Relaxed structures from a DFT study of In on Ga's site next to interstitial Be in GaN (P63mc)

They can include metastable forms and reference structures, such as a clean host or a free molecule. Learned potentials proposed many of the starting structures, and made any amorphous part.

A periodic cell (BeGa77InN78, charge +2), relaxed in HSE06:
157
Lattice="11.1469 -2.7582 5.178 -1.5924 -8.2745 10.356 6.3697 -5.5163 -10.356" pbc="T T T"
N 7.948 -6.429 -8.412
Ga 6.358 -7.348 -7.782
N 12.748 -7.351 -5.83
N 6.356 -7.336 -5.834
N 9.549 -7.341 -5.839
N 4.778 -4.586 -5.815
Ga 11.15 -6.405 -5.283
Ga 6.327 -9.172 -5.218
Ga 4.766 -6.421 -5.183
Ga 7.947 -6.43 -5.197
Be 11.211 -8.243 -3.488
N 6.267 -9.112 -3.284
N 9.807 -9.053 -3.292
N 15.898 -9.176 -3.233
N 12.627 -9.095 -3.247
N 11.178 -6.589 -3.246
N 4.74 -6.407 -3.234
N 7.919 -6.42 -3.234
N 3.179 -3.674 -3.199
N 6.365 -3.683 -3.223
Ga 4.746 -10.104 -2.6
In 7.983 -10.1 -2.619
Ga 14.335 -10.104 -2.595
Ga 6.306 -7.319 -2.587
Ga 15.972 -7.341 -2.586
Ga 4.768 -4.585 -2.574
Ga 7.944 -4.577 -2.581
Ga 11.185 -10.285 -2.476
Ga 9.428 -7.244 -2.477
Ga 12.929 -7.247 -2.454
N 14.312 -10.1 -0.657
N 11.149 -4.624 -0.656
N 6.377 -12.866 -0.647
N 4.786 -10.107 -0.646
N 11.149 -10.128 -0.588
N 3.183 -7.353 -0.634
N 6.367 -7.352 -0.638
N 9.544 -7.35 -0.587
N 12.76 -7.343 -0.576
N 4.777 -4.594 -0.625
N 7.963 -4.603 -0.633
N 3.183 -1.837 -0.627
N 7.98 -10.103 -0.518
Ga 7.964 -11.968 0.026
Ga 11.146 -11.986 0.037
Ga 14.32 -11.951 -0.007
Ga 4.789 -11.944 -0.011
Ga 3.193 -9.191 -0.006
Ga 6.358 -9.182 0.028
Ga 12.746 -9.196 0.039
Ga 4.771 -6.434 -0.001
Ga 7.934 -6.426 0.038
Ga 11.148 -6.43 0.04
Ga 14.365 -6.412 0.049
Ga 3.18 -3.677 0.001
Ga 6.37 -3.677 -0.001
Ga 9.558 -3.684 -0.005
Ga 1.591 -0.913 -0.007
Ga 9.564 -9.191 0.071
N 4.798 -11.943 1.943
N 14.309 -11.941 1.942
N 3.201 -9.184 1.945
N 4.782 -6.437 1.947
N 9.562 -3.679 1.946
N 9.555 -14.708 1.955
N 7.965 -11.957 1.97
N 11.144 -11.955 1.972
N 6.369 -9.187 1.971
N 9.563 -9.19 1.996
N 12.729 -9.191 1.97
N 1.587 -6.443 1.961
N 7.959 -6.437 1.974
N 11.142 -6.441 1.972
N 3.175 -3.681 1.962
N 6.377 -3.678 1.954
Ga 6.374 -12.869 2.591
Ga 9.553 -12.867 2.586
Ga 12.739 -12.873 2.589
Ga 4.784 -10.109 2.594
Ga 7.959 -10.114 2.596
Ga 11.149 -10.117 2.615
Ga 14.319 -10.11 2.596
Ga 3.193 -7.352 2.578
Ga 6.366 -7.355 2.602
Ga 9.552 -7.353 2.615
Ga 12.736 -7.354 2.608
Ga 1.576 -4.603 2.581
Ga 4.781 -4.603 2.553
Ga 7.975 -4.596 2.575
Ga 11.144 -4.602 2.597
Ga 3.172 -1.831 2.552
Ga 6.38 -1.834 2.557
N 14.341 -15.625 4.533
N 6.37 -12.871 4.544
N 9.559 -12.856 4.546
N 12.746 -12.871 4.54
N 1.597 -10.111 4.543
N 4.781 -10.117 4.543
N 7.963 -10.117 4.548
N 3.197 -7.364 4.526
N 4.789 -4.605 4.518
N 7.982 -4.602 4.538
N 11.147 -4.596 4.547
N 11.15 -10.116 4.559
N 6.371 -7.357 4.551
N 9.554 -7.354 4.56
N 12.736 -7.355 4.555
N 1.577 -4.603 4.563
Ga 1.59 -6.48 5.14
Ga 3.182 -3.679 5.053
Ga 6.403 -3.691 5.07
Ga 12.759 -14.703 5.16
Ga 4.782 -11.949 5.182
Ga 7.955 -11.949 5.174
Ga 11.163 -11.95 5.175
Ga 3.195 -9.199 5.179
Ga 6.372 -9.202 5.177
Ga 9.553 -9.198 5.178
Ga 12.741 -9.193 5.185
Ga 4.777 -6.449 5.163
Ga 7.961 -6.443 5.175
Ga 11.146 -6.434 5.184
Ga 9.568 -3.666 5.169
N 12.804 -14.672 7.12
N 7.975 -11.992 7.13
N 11.147 -11.98 7.128
N 3.193 -9.234 7.129
N 6.379 -9.22 7.131
N 9.546 -9.197 7.128
N 1.611 -6.564 7.075
N 4.777 -6.489 7.125
N 7.935 -6.411 7.128
N 11.135 -6.433 7.138
Ga 9.567 -12.879 7.762
Ga 12.772 -12.834 7.773
Ga 1.586 -10.115 7.778
Ga 4.783 -10.128 7.773
Ga 7.972 -10.133 7.766
Ga 11.136 -10.12 7.756
Ga -0.012 -7.382 7.757
Ga 3.185 -7.425 7.773
Ga 6.384 -7.397 7.771
Ga 9.54 -7.355 7.755
N 4.781 -10.115 9.724
N 7.966 -10.126 9.715
N 11.133 -10.128 9.702
N 3.186 -7.358 9.722
N 6.364 -7.361 9.718
N 9.533 -7.357 9.7
Ga 9.553 -9.195 10.346
Ga 11.146 -11.96 10.353
Ga 3.186 -9.201 10.355
Ga 6.377 -9.203 10.352
N 11.136 -11.973 12.302
N 6.378 -9.192 12.303
N 9.563 -9.186 12.299
Ga 7.971 -10.112 12.933

A periodic cell (BeGa77InN78, charge +2), relaxed in DD-r2SCAN (18.4% exact exchange):
157
Lattice="11.0986 -2.7462 5.1569 -1.5855 -8.2385 10.3138 6.342 -5.4924 -10.3138" pbc="T T T"
N 7.913 -6.4 -8.38
Ga 6.33 -7.314 -7.754
N 6.328 -7.303 -5.814
N 9.508 -7.308 -5.818
N 12.693 -7.318 -5.808
N 4.757 -4.565 -5.795
Ga 11.102 -6.373 -5.264
Ga 6.298 -9.131 -5.2
Ga 4.745 -6.392 -5.165
Ga 7.912 -6.401 -5.179
Be 11.163 -8.205 -3.476
N 6.236 -9.07 -3.275
N 9.764 -9.013 -3.282
N 12.575 -9.055 -3.237
N 15.829 -9.135 -3.223
N 11.13 -6.556 -3.236
N 4.719 -6.377 -3.224
N 7.884 -6.391 -3.225
N 3.165 -3.656 -3.189
N 6.337 -3.666 -3.213
Ga 4.724 -10.059 -2.592
In 7.948 -10.055 -2.613
Ga 14.271 -10.058 -2.588
Ga 6.277 -7.286 -2.58
Ga 15.904 -7.308 -2.578
Ga 4.747 -4.563 -2.566
Ga 7.909 -4.556 -2.573
Ga 11.137 -10.24 -2.469
Ga 9.386 -7.211 -2.47
Ga 12.875 -7.214 -2.446
N 14.249 -10.055 -0.658
N 11.1 -4.604 -0.657
N 6.349 -12.809 -0.648
N 4.764 -10.062 -0.647
N 11.1 -10.083 -0.589
N 3.169 -7.32 -0.635
N 6.339 -7.319 -0.639
N 9.503 -7.318 -0.589
N 12.705 -7.31 -0.577
N 4.756 -4.573 -0.626
N 7.928 -4.582 -0.634
N 3.169 -1.827 -0.628
N 7.944 -10.058 -0.517
Ga 4.768 -11.891 -0.014
Ga 7.929 -11.915 0.023
Ga 11.097 -11.933 0.034
Ga 14.257 -11.898 -0.01
Ga 12.691 -9.155 0.036
Ga 3.179 -9.15 -0.008
Ga 6.33 -9.142 0.026
Ga 4.75 -6.405 -0.003
Ga 7.899 -6.397 0.035
Ga 11.1 -6.401 0.038
Ga 14.303 -6.383 0.047
Ga 3.166 -3.66 -0.001
Ga 6.342 -3.66 -0.003
Ga 9.516 -3.667 -0.008
Ga 1.584 -0.908 -0.009
Ga 9.522 -9.151 0.068
N 9.513 -14.643 1.945
N 4.777 -11.89 1.932
N 14.246 -11.888 1.931
N 3.187 -9.143 1.934
N 4.761 -6.407 1.936
N 6.349 -3.661 1.943
N 9.521 -3.662 1.935
N 7.93 -11.904 1.959
N 11.095 -11.901 1.961
N 6.341 -9.146 1.96
N 9.521 -9.149 1.986
N 12.673 -9.15 1.959
N 1.58 -6.414 1.95
N 7.925 -6.408 1.963
N 11.093 -6.412 1.961
N 3.161 -3.664 1.951
Ga 4.76 -4.582 2.541
Ga 3.158 -1.821 2.539
Ga 6.352 -1.825 2.545
Ga 6.346 -12.812 2.578
Ga 9.511 -12.81 2.572
Ga 12.683 -12.816 2.576
Ga 4.763 -10.064 2.581
Ga 7.924 -10.069 2.583
Ga 11.101 -10.072 2.601
Ga 14.256 -10.065 2.582
Ga 3.179 -7.318 2.564
Ga 6.338 -7.322 2.589
Ga 9.511 -7.32 2.602
Ga 12.681 -7.322 2.595
Ga 1.569 -4.582 2.568
Ga 7.94 -4.575 2.561
Ga 11.095 -4.582 2.584
N 14.278 -15.556 4.511
N 6.342 -12.814 4.522
N 9.517 -12.798 4.524
N 12.691 -12.814 4.519
N 1.59 -10.066 4.521
N 4.76 -10.072 4.522
N 7.928 -10.072 4.526
N 11.102 -10.07 4.538
N 3.183 -7.331 4.504
N 6.343 -7.324 4.53
N 9.512 -7.321 4.539
N 12.681 -7.322 4.534
N 1.569 -4.582 4.543
N 4.769 -4.584 4.497
N 7.948 -4.581 4.516
N 11.099 -4.575 4.525
Ga 3.167 -3.663 5.03
Ga 6.378 -3.675 5.047
Ga 12.703 -14.637 5.136
Ga 1.582 -6.452 5.115
Ga 4.756 -6.42 5.139
Ga 9.527 -3.649 5.145
Ga 4.761 -11.896 5.158
Ga 7.92 -11.896 5.151
Ga 11.114 -11.896 5.152
Ga 3.18 -9.158 5.155
Ga 6.344 -9.161 5.153
Ga 9.511 -9.157 5.154
Ga 12.685 -9.152 5.161
Ga 7.927 -6.415 5.151
Ga 11.098 -6.405 5.161
N 1.603 -6.538 7.042
N 12.749 -14.607 7.087
N 7.94 -11.94 7.097
N 11.099 -11.927 7.095
N 3.179 -9.194 7.097
N 6.352 -9.179 7.099
N 9.504 -9.156 7.095
N 4.756 -6.46 7.092
N 7.9 -6.382 7.095
N 11.086 -6.404 7.106
Ga 9.526 -12.823 7.727
Ga 12.716 -12.777 7.738
Ga 1.578 -10.07 7.744
Ga 4.762 -10.083 7.738
Ga 7.937 -10.089 7.732
Ga 11.087 -10.076 7.721
Ga -0.012 -7.35 7.722
Ga 3.171 -7.393 7.739
Ga 6.357 -7.364 7.736
Ga 9.497 -7.322 7.72
N 4.76 -10.07 9.681
N 7.931 -10.081 9.672
N 11.084 -10.084 9.659
N 3.172 -7.325 9.68
N 6.336 -7.328 9.675
N 9.49 -7.324 9.657
Ga 11.097 -11.908 10.308
Ga 3.172 -9.16 10.311
Ga 6.35 -9.162 10.307
Ga 9.511 -9.154 10.301
N 11.087 -11.921 12.249
N 6.35 -9.151 12.25
N 9.521 -9.145 12.246
Ga 7.937 -10.067 12.878

A periodic cell (BeGa77InN78, charge +2), relaxed in r2SCAN:
157
Lattice="11.1433 -2.7573 5.1844 -1.5919 -8.2718 10.3687 6.3676 -5.5145 -10.3687" pbc="T T T"
N 7.945 -6.426 -8.426
Ga 6.356 -7.344 -7.794
N 9.545 -7.337 -5.851
N 6.354 -7.333 -5.846
N 12.745 -7.347 -5.841
N 4.777 -4.583 -5.826
Ga 11.147 -6.4 -5.29
Ga 6.324 -9.168 -5.227
Ga 4.764 -6.418 -5.192
Ga 7.944 -6.427 -5.206
Be 11.21 -8.237 -3.491
N 6.258 -9.106 -3.294
N 12.628 -9.092 -3.254
N 9.805 -9.049 -3.302
N 11.175 -6.581 -3.253
N 15.893 -9.173 -3.241
N 4.737 -6.403 -3.243
N 7.915 -6.416 -3.243
N 3.178 -3.671 -3.207
N 6.363 -3.681 -3.232
Ga 4.742 -10.1 -2.604
In 7.98 -10.096 -2.625
Ga 14.328 -10.098 -2.6
Ga 6.302 -7.315 -2.592
Ga 15.968 -7.338 -2.591
Ga 4.766 -4.582 -2.579
Ga 7.942 -4.574 -2.586
Ga 11.182 -10.284 -2.481
Ga 9.422 -7.24 -2.481
Ga 12.93 -7.241 -2.457
N 6.375 -12.861 -0.652
N 4.783 -10.102 -0.651
N 14.308 -10.096 -0.661
N 11.145 -4.621 -0.66
N 11.145 -10.124 -0.591
N 3.182 -7.35 -0.64
N 6.365 -7.348 -0.643
N 9.541 -7.347 -0.591
N 12.756 -7.34 -0.579
N 4.775 -4.591 -0.631
N 7.96 -4.6 -0.638
N 3.182 -1.835 -0.633
N 7.976 -10.099 -0.517
Ga 7.96 -11.964 0.025
Ga 11.142 -11.982 0.035
Ga 4.787 -11.939 -0.013
Ga 14.315 -11.946 -0.008
Ga 3.192 -9.187 -0.008
Ga 6.354 -9.178 0.027
Ga 12.743 -9.192 0.037
Ga 4.769 -6.431 -0.003
Ga 7.93 -6.422 0.036
Ga 11.144 -6.426 0.038
Ga 14.361 -6.408 0.048
Ga 3.178 -3.675 -0.001
Ga 6.368 -3.674 -0.003
Ga 9.554 -3.682 -0.007
Ga 1.59 -0.912 -0.009
Ga 9.56 -9.188 0.069
N 4.797 -11.938 1.942
N 14.303 -11.936 1.941
N 3.2 -9.179 1.943
N 4.78 -6.433 1.945
N 9.559 -3.677 1.944
N 9.551 -14.703 1.953
N 7.962 -11.953 1.969
N 11.14 -11.95 1.97
N 6.367 -9.183 1.97
N 9.56 -9.186 1.995
N 12.724 -9.187 1.968
N 1.586 -6.44 1.959
N 7.956 -6.434 1.972
N 11.138 -6.438 1.97
N 3.174 -3.679 1.959
N 6.374 -3.675 1.952
Ga 6.372 -12.864 2.592
Ga 9.55 -12.862 2.587
Ga 12.733 -12.868 2.591
Ga 4.782 -10.105 2.596
Ga 7.956 -10.11 2.597
Ga 11.145 -10.113 2.616
Ga 14.314 -10.105 2.597
Ga 6.363 -7.351 2.603
Ga 12.731 -7.351 2.609
Ga 3.192 -7.348 2.579
Ga 9.549 -7.349 2.617
Ga 1.576 -4.601 2.582
Ga 4.779 -4.6 2.555
Ga 7.972 -4.593 2.576
Ga 11.14 -4.6 2.599
Ga 3.17 -1.829 2.553
Ga 6.377 -1.832 2.559
N 14.336 -15.619 4.534
N 6.368 -12.866 4.545
N 12.742 -12.866 4.542
N 9.556 -12.85 4.547
N 1.596 -10.106 4.545
N 4.779 -10.113 4.545
N 7.96 -10.113 4.549
N 3.196 -7.361 4.527
N 4.788 -4.603 4.519
N 7.98 -4.6 4.539
N 11.143 -4.594 4.548
N 11.147 -10.111 4.56
N 6.369 -7.354 4.553
N 9.55 -7.35 4.561
N 12.731 -7.352 4.556
N 1.576 -4.601 4.565
Ga 1.589 -6.478 5.143
Ga 3.18 -3.678 5.058
Ga 6.403 -3.69 5.076
Ga 12.754 -14.696 5.164
Ga 4.78 -11.944 5.186
Ga 7.952 -11.944 5.179
Ga 11.159 -11.944 5.18
Ga 3.194 -9.195 5.183
Ga 6.369 -9.198 5.182
Ga 9.55 -9.194 5.183
Ga 12.736 -9.189 5.189
Ga 4.776 -6.446 5.167
Ga 7.958 -6.44 5.18
Ga 11.142 -6.431 5.188
Ga 9.565 -3.664 5.174
N 12.802 -14.664 7.123
N 7.972 -11.987 7.134
N 11.144 -11.974 7.132
N 3.192 -9.231 7.133
N 6.378 -9.216 7.135
N 9.543 -9.192 7.132
N 1.609 -6.568 7.077
N 4.775 -6.488 7.128
N 7.932 -6.408 7.132
N 11.131 -6.43 7.142
Ga 9.564 -12.875 7.77
Ga 12.768 -12.827 7.781
Ga 1.585 -10.11 7.785
Ga 4.782 -10.124 7.78
Ga 7.97 -10.129 7.774
Ga 11.131 -10.116 7.764
Ga -0.013 -7.38 7.765
Ga 3.184 -7.423 7.781
Ga 6.383 -7.394 7.779
Ga 9.536 -7.351 7.762
N 4.779 -10.111 9.731
N 7.963 -10.121 9.723
N 11.129 -10.124 9.709
N 3.185 -7.355 9.73
N 6.362 -7.358 9.725
N 9.529 -7.354 9.708
Ga 11.142 -11.955 10.364
Ga 3.185 -9.198 10.366
Ga 6.375 -9.2 10.363
Ga 9.549 -9.191 10.357
N 11.132 -11.969 12.313
N 6.376 -9.189 12.314
N 9.559 -9.183 12.31
Ga 7.968 -10.108 12.947
